Computed values

DFT-HSE06 run on COSCl2 in #14 finished: calculated direct band gap = 4.38 eV, calculated band gap including spin-orbit coupling = 4.30 eV
DFT-HSE06 run on TlUOsO6 in #74 finished: calculated direct band gap = 1.72 eV
DFT-HSE06 run on Rb3Ac3NpSe8 in #166 finished: calculated direct band gap = 2.58 eV
DFT-HSE06 run on TlCdTeBr in #156 finished: calculated direct band gap = 2.30 eV, calculated band gap including spin-orbit coupling = 2.02 eV, calculated minimum direct band gap with spin-orbit coupling = 2.10 eV
DFT-HSE06 run on SrCr2O4 in Pnma finished: calculated direct band gap = 3.91 eV
r2SCAN+U run on Rb2CoMnCl6 in R-3m finished: calculated direct band gap = 3.12 eV
DFT-HSE06 run on K6Si2O7 in #14 finished: calculated direct band gap = 5.25 eV, calculated band gap including spin-orbit coupling = 5.25 eV
DFT-r2SCAN run on Ra2PtH6 in #64 finished: calculated direct band gap = 2.43 eV, calculated band gap including spin-orbit coupling = 2.28 eV
DFT-HSE06 run on C16H10O10Zn2 in #2 finished: calculated direct band gap = 3.52 eV, calculated band gap including spin-orbit coupling = 3.52 eV
DFT-r2SCAN run on Dy3WO6(BO3) in #173 (remark: 4f levels left out) finished: calculated direct band gap = 3.86 eV, calculated band gap including spin-orbit coupling = 3.75 eV, calculated minimum direct band gap with spin-orbit coupling = 3.78 eV
r2SCAN+U run on AcMnTeO6 in #9 finished: calculated direct band gap = 1.46 eV, calculated band gap including spin-orbit coupling = 1.33 eV
DFT-HSE06 run on V4S9Br4 in #129 finished: calculated direct band gap = 1.70 eV